Task: estimate the r2SCAN+rVV10 result for the (0001) facet of IrLi$_3$ (P-6m2).
Answer: work function 2.46 eV

Task: estimate the r2SCAN, from the Fermi surface result for L12 TiIr3 (Pm-3m).
Answer: mean plasma frequency 5.88 eV

Task: estimate the HSE06 hybrid DFT result for In$_2$Tl$_2$K$_2$RbI$_7$ (I4/mmm).
Answer: volume 45.5 Å³ per atom

Task: estimate the r2SCAN meta-GGA result for LaPd3Si (P4/nmm).
Answer: magnetic moment 0.00 μB per atom

Task: estimate the HSE06 hybrid DFT result for barium metaniobate (BaNb$_2$O$_6$) (Pmma).
Answer: magnetic moment 0.00 μB per atom

Task: estimate the rev-vdW-DF2 result for PdTa$_7$Te (P4/nmm).
Answer: volume 18.7 Å³ per atom

Q: What does r2SCAN+U give for Rh$_2$Ni$_5$O$_8$ (P-1)?
A: The magnetic moment is 0.00 μB per atom.

Q: What does RPBE give for the (001) facet of AlAu$_3$ReSi (P4/nmm) (slab: large)?
A: The adsorption energy of COOH by RPBE is -0.13 eV, the adsorption energy of HCOO by RPBE is -0.30 eV and the adsorption energy of COOH less that of HCOO by RPBE is 0.17 eV.

Task: estimate the r2SCAN meta-GGA result for Zr$_{25}$Te$_{48}$ (P-31m).
Answer: volume 31.9 Å³ per atom

Task: estimate the r2SCAN+rVV10 result for a (110)-oriented GdCuHg$_{16}$Be$_2$Se$_{20}$ surface (No. 81).
Answer: surface energy 0.41 J/m²

Task: estimate the RPBE result for the (010) facet of TiMgN$_2$ (Pmc2$_1$).
Answer: adsorption energy of H by RPBE 0.19 eV

Q: What does the study of doping limits (r2SCAN, against HSE06's band edges) give for Ta$_2$Zn$_4$O$_9$ (P-3c1)?
A: The n-type doping limit below the conduction-band bottom is 0.96 eV and the p-type doping limit above the valence-band top is 1.66 eV.

Q: What does r2SCAN+rVV10 give for Sr2La2Bi3 (R-3m) (remark: the magnetic order is undecided)?
A: The magnetic moment is 0.14 μB per atom.

Task: estimate the r2SCAN meta-GGA result for Ba2Au3Zn (P6/mmm).
Answer: calculated band gap 0.00 eV

Q: What does r2SCAN+U give for V$_2$CeO$_7$ (Pa-3)?
A: The shear modulus is 19 GPa and the Young's modulus is 52 GPa.

Task: estimate the r2SCAN+rVV10 result for K3BiO (P21/m).
Answer: density 3.62 g/cm³, energy above competing phases 21 meV/atom and cohesive energy 2.61 eV/atom

Task: estimate the r2SCAN+rVV10 result for magnesium gallium selenide (MgGa$_2$Se$_4$) (Pbam).
Answer: formation energy -0.87 eV per atom

Q: What does r2SCAN+rVV10 give for BiNa$_2$KO$_4$ (P2/c)?
A: The formation energy is -1.57 eV per atom.

Q: What does HSEsol give for NiGe$_2$O$_6$ (P4$_2$/mnm)?
A: The magnetic moment is 0.00 μB per atom.

Task: estimate the r2SCAN meta-GGA result for SnAlAgSe$_4$ (I-4).
Answer: shear modulus 16 GPa and Young's modulus 40 GPa

Q: What does HSE06 hybrid DFT give for Ga$_2$MgN$_2$ (P3m1)?
A: The calculated least direct gap is 2.18 eV.

Task: estimate the r2SCAN+rVV10 result for Al$_2$SrSi$_3$S$_{10}$ (P4/mcc).
Answer: density 2.29 g/cm³, energy above competing phases 36 meV/atom and cohesive energy 4.55 eV/atom

Task: estimate the r2SCAN+rVV10 result for SnMg$_2$P$_2$Te (I-4m2).
Answer: magnetic moment 0.00 μB per atom

Task: estimate the rev-vdW-DF2 result for Ge$_3$As$_2$Te$_6$ (P6$_3$mc).
Answer: density 6.21 g/cm³ and energy above competing phases 9 meV/atom
Experiment gives Ge3As2Te6 (trigonal, R-3m) a density of 6.29 g/cm³ (X-ray density).

Task: estimate the r2SCAN+rVV10 result for W$_4$V$_5$Bi$_4$TlO$_{32}$ (P1).
Answer: density 7.27 g/cm³, energy above competing phases 39 meV/atom and cohesive energy 5.67 eV/atom

Q: What does r2SCAN meta-GGA give for the (100) facet of Ru$_2$Pt$_2$Cu$_3$CaO$_{12}$ (Pmmn) (slab: large)?
A: The adsorption energy of NH3 by r2SCAN is -1.66 eV.

Task: estimate the r2SCAN meta-GGA result for CrAlZnS$_4$ (P3m1).
Answer: density 3.32 g/cm³, energy above competing phases 120 meV/atom and cohesive energy 3.93 eV/atom

Task: estimate the r2SCAN meta-GGA result for Ti$_2$Sr$_3$BaGe$_2$O$_{12}$ (P4/mmm).
Answer: calculated band gap 1.92 eV

Task: estimate the r2SCAN+rVV10 result for Bi$_2$ZrLu (P-3m1).
Answer: formation energy -0.66 eV per atom

Task: estimate the r2SCAN meta-GGA result for NdSrON (P4/nmm).
Answer: bulk modulus 92 GPa

Q: What does DFT-LDA give for Mg$_{24}$Sr$_5$Si$_{18}$ (Cmmm) (elements: metals)?
A: The energy of the cheapest swap of two unlike atoms is 1.56 eV.

Q: What does r2SCAN meta-GGA give for Cr2(TeO3)3 (P-3c1)?
A: The formation energy is -1.44 eV per atom.